Simulation summary

β-Si₃N₄(0001) with mixed OH/NH termination (6.0 and 6.0 groups per nm², respectively), reaction O-H* + Hf(NO3)4 → O-Hf(NO3)3* + HNO3, 1.50 nm² periodic slab, gas held at 10 Pa by transition-state theory on rev-vdW-DF2//r2SCAN+rVV10 (remark: this method missed its lab check on sticking probabilities; the slab has a lower form) => log10(k_rev/s⁻¹) at 250 °C 12.8, log10 of the reaction probability per impingement at T = 250 °C -3.1
bare TiN(100), reaction [C4H9S]* + Zr(NMe2)4 → NMe2* + [C4H9S]Zr(NMe2)3 (Zr(NMe2)4 = tetrakis(dimethylamido)zirconium) at a full inhibitor layer of butanethiol (bound by BuSH → C4H9S* + ½ H2; 5.6 per nm²), less one molecule per cell,, 1.78 nm² cell, gas at 10 Pa by transition-state theory on r2SCAN+rVV10 (remark: not checked against measurements; a higher saddle may lie on the way; from a constrained structure, not a true saddle; other bonds change too; the reference layer relaxed to a lower form; with estimated vibrations) => log10(k_rev/s⁻¹) at 250 °C 0.3
clean Ru(0001), reaction Hf(NMe2)4 → C8H23HfN4* + H* (by C-H scission; Hf(NMe2)4 = tetrakis(dimethylamido)hafnium) at a full inhibitor layer of chlorotrimethylsilane (bound by SiMe3Cl → SiC3H8Cl* + ½ H2; 1.9 per nm²), 1.57 nm² periodic slab, gas held at 10 Pa by transition-state theory on r2SCAN+rVV10 (remark: not checked against measurements; an unconfirmed saddle; other bonds change too; the inhibitors move aside, over an unknown barrier; with estimated vibrations) => log10(k_rev/s⁻¹) at 250 °C 6.9, log10 of the reaction probability per impingement at T = 250 °C 0.0
methylated amorphous SiO2 (a model of SiOCH), with 2.8 Si-CH3 and 1.4 OH per nm², reaction O-H* + Mo(NMe2)4 → O-Mo(NMe2)3* + HNMe2 (Mo(NMe2)4 = tetrakis(dimethylamido)molybdenum), 1.45 nm² cell, gas at 10 Pa by transition-state theory on optB88-vdW//r2SCAN+rVV10 (remark: r2SCAN+rVV10 missed its lab check on sticking probabilities; its electronic state is in doubt; one patch of a glass that a learned potential made; the slab may have a lower form) => log10(k_rev/s⁻¹) at 250 °C 11.9
bare C54-TiSi2(001), reaction [C4H9S]* + MoCl5 → Cl* + [C4H9S]MoCl4 at a full inhibitor layer of butanethiol (bound by BuSH → C4H9S* + H*; 5.1 per nm²), 1.57 nm² cell, gas at 10 Pa by transition-state theory on r2SCAN+rVV10 (remark: not checked against measurements; each molecule is taken to wait as the bound ion; from a constrained structure, not a true saddle; other bonds change too; the slab has a lower form; with estimated vibrations) => log10(k_rev/s⁻¹) at 400 °C 2.4, log10 of the reaction probability per impingement at T = 400 °C -4.4
bare Pt(111), reaction Mo(C6H6)2 → C12H11Mo* + H* (by C-H scission), 1.07 nm² cell, gas at 10 Pa by transition-state theory on optB88-vdW//r2SCAN+rVV10 (remark: r2SCAN+rVV10 missed its lab check on sticking probabilities; crowded by its periodic images; its electronic state is in doubt) => log10(k_rev/s⁻¹) at 250 °C 4.1, log10 of the reaction probability per impingement at T = 250 °C 0.0
a-Al₂O₃ with an OH site density of 7.2 sites/nm², reaction OH* + BuCCH → C6H9* + H2O (BuCCH = 1-hexyne), 1.11 nm² periodic slab, gas held at 10 Pa by transition-state theory on HSE06-D3(BJ)//r2SCAN+rVV10 (remark: r2SCAN+rVV10 missed its lab check on sticking probabilities; one patch of a glass that a learned potential made; the slab has a lower form) => log10(k_rev/s⁻¹) at 250 °C 11.1, log10 of the reaction probability per impingement at T = 250 °C -12.8
wurtzite CoO(0001) with 5.7 bridging OH per nm² (a model of cobalt's native oxide), reaction O-H* + HfCp(OMe)3 → O-Hf(C5H5)(OMe)2* + MeOH (HfCp(OMe)3 = (cyclopentadienyl)trimethoxohafnium), 1.40 nm² cell, gas at 10 Pa by transition-state theory on r2SCAN+rVV10 (remark: this method missed its lab check on sticking probabilities) => log10(k_rev/s⁻¹) at 250 °C 12.4, log10 of the reaction probability per impingement at T = 250 °C 0.0